Computed values

Calculations on a two-atom system of uncharged Ru and Tl in free space (lowest-lying state found, unrestricted orbitals) with scalar-relativistic r2SCAN yield an expectation value of S² at a separation of 0.9 Å of 0.76, an expectation value of S² at a separation of 1 Å of 0.76, an expectation value of S² at a separation of 1.1 Å of 0.76, an expectation value of S² at a separation of 1.2 Å of 1.10, an expectation value of S² at a separation of 1.3 Å of 0.87 and an expectation value of S² at a separation of 1.4 Å of 0.78. Calculations on an isolated pair of neutral Zr and In atoms (lowest electronic state found, spin-unrestricted) with scalar-relativistic r2SCAN yield an expectation value of S² at a separation of 2.2 Å of 8.76, an expectation value of S² at a separation of 2.4 Å of 8.76 and an expectation value of S² at a separation of 2.6 Å of 8.76. Calculations on a two-atom system of uncharged N and Mg in free space (lowest-lying state found, unrestricted orbitals) with scalar-relativistic r2SCAN yield an expectation value of S² at a separation of 0.7 Å of 0.75, an expectation value of S² at a separation of 0.8 Å of 0.75, an expectation value of S² at a separation of 0.9 Å of 0.75, an expectation value of S² at a separation of 1 Å of 0.75, an expectation value of S² at a separation of 1.1 Å of 0.75 and an expectation value of S² at a separation of 1.2 Å of 0.75. Calculations on a two-atom system of uncharged Rb and Bi in free space (lowest-lying state found, unrestricted orbitals) with scalar-relativistic r2SCAN yield an expectation value of S² at a separation of 0.35 Å of 2.01, an expectation value of S² at a separation of 0.4 Å of 1.16, an expectation value of S² at a separation of 0.45 Å of 12.01, an expectation value of S² at a separation of 0.5 Å of 12.01, an expectation value of S² at a separation of 0.6 Å of 6.01 and an expectation value of S² at a separation of 0.7 Å of 0.00. With scalar-relativistic r2SCAN, we obtain for an isolated pair of neutral Zn and Sn atoms (lowest electronic state found, spin-unrestricted) an expectation value of S² at a separation of 0.3 Å of 2.01, an expectation value of S² at a separation of 0.35 Å of 1.00, an expectation value of S² at a separation of 0.4 Å of 0.00, an expectation value of S² at a separation of 0.45 Å of 0.00, an expectation value of S² at a separation of 0.5 Å of 0.00 and an expectation value of S² at a separation of 0.6 Å of 0.00.